Calculated properties

## GePb2C2Sn (I-4m2)
AM05 results
mean atomic volume: 22.0 Å³ per atom

## Ta₂VRh (P4/mmm, No. 123)
PET-OMat-S (machine-learned potential) results
K_0: 211 GPa

## MgAgZn (Imma, No. 74)
DFT-PBEsol results
K_0: 84 GPa

## Ba₂AuCuAl₆ (R-3m, No. 166)
r²SCAN+rVV10+SOC results
mean atomic volume: 23.1 Å³ per atom

## Ba₃In₂As₃P (C2, No. 5), at 1 GPa
HISS results
mean atomic volume: 30.9 Å³ per atom

## K₂SrCd₂S₄ (C2/m, No. 12), on the lattice of K2SrZn2S4
DFT-HSE06 results
avg. NN distance r_NN: 2.678 Å
average Cd-site bond length (4 nearest neighbors): 2.553 Å

## copper gallium selenide (P3m1, No. 156)
rev-vdW-DF2 results
density of states within about 0.2 eV of the Fermi energy: 0.208 states/eV per atom
⟨v_F⟩: 2.495 10⁵ m/s

## Ga₈P₄As₃Sb (P3m1, No. 156)
DFT-r2SCAN results
formation energy from the elements: -0.41 eV/atom

## LaAgMo2O8 (I-4), +3% biaxial strain in the (001) plane
DFT-PBEsol results
lowest ω_opt(Γ) (< 0 if imaginary): 60.85 cm-1
average ε_∞: 4.901
direction-averaged n(0): 2.214
optical birefringence (extraordinary minus ordinary): -0.029

## In₄GaP₃Sb₂ (R3m, No. 160), -0.8% biaxial strain in the (11-20) plane
SOGGA results
mean atomic volume: 27.2 Å³ per atom

## MgCd₄SeTe₄ (Imm2, No. 44)
PET-OMat-S (machine-learned potential) results
formation energy from the elements: -0.59 eV/atom

## chalcopyrite silver aluminum disulfide, at 0.5 GPa
r²SCAN+D3(BJ) results
lowest ω_opt(Γ) (< 0 if imaginary): 32.87 cm-1
average ε_∞: 5.310
direction-averaged n(0): 2.304
optical birefringence (extraordinary minus ordinary): -0.081
measured: AgAlS2 (chalcopyrite, I-42d) at ambient pressure: refractive index 2.3